DFT results

[r2SCAN+rVV10] non-crystalline SiO2 of normal mass density from a bond-switching simulation, reaction Si-O + H2O → Si-OH + H-O of one molecule with one Si-O bond, transition state for one 1.62 Å Si–O bond chosen for a low TS energy, attacked Si bonded to 4 O, leaving O bonded to 2 Si with a bond angle of 122° (remark: the glass is a bond-switching model; the attacked bond doesn't fully break): imaginary frequency ν‡ with the rest of the glass network frozen = 988 cm-1, interatomic distance from the attacked Si center to the leaving-group O = 1.79 Å, Si–O distance (attacked atom to the molecule's O) = 1.79 Å, distance between the O of the molecule and the transferred H = 1.32 Å, r(leaving O···transferred H) = 1.13 Å
[HSE06 + transition-state theory with r2SCAN prefactors] O-site vacancy in an amorphous InGaZnO4 model cooled at 3 K/ps, 168-atom model no. 7 (remark: a learned potential made the glass; not checked against measurements): log10 of the defect diffusion coefficient in cm²/s at 100 °C, with the Fermi level at the CBM and trapping at charge 0 = -23.4, log10 of the defect diffusion coefficient in cm²/s at 200 °C, with the Fermi level at the CBM and trapping at charge 0 = -18.6, log10 of the defect diffusion coefficient in cm²/s at 300 °C, with the Fermi level at the CBM and trapping at charge 0 = -15.5, log10 of the defect diffusion coefficient in cm²/s at 400 °C, with the Fermi level at the CBM and trapping at charge 0 = -13.3
[RPBE//r2SCAN+rVV10] m-ZrO2(-111) fluorinated to 18.0 F per nm², reaction Zr* + 4 F* + 2 C2H6(g) → Zr vacancy + ZrF2(C2H5)2(g) + 2 HF(g) at a top Zr atom (originally bonded to already come out onto the surface, 6.4 Å from its site, and has 6 F), restructured surface, 1.33 nm² supercell (remark: r2SCAN+rVV10 missed its lab check on which materials etch; the surface has many rebuilt forms, and lower ones may exist; the surface is metastable, as it has a lower form): overall reaction energy, normalized per atom removed = 5.99 eV
[rev-vdW-DF2] reaction Hf(N(CH3)2)3(NH2)* → Hf(N(CH3)2)3* + NH2* on Hf/N-terminated HfN(100) (remark: this method missed its lab check): intrinsic activation energy of the surface step, from the adsorbed reactant = 1.23 eV